Computed values

DFT-r2SCAN predicts that a neutral Sr-site vacancy in SrTiPd₆ (#123) (32-atom host supercell) has an electronic density of states near the Fermi level (within about 0.4 eV) of 0.663 states/eV per atom.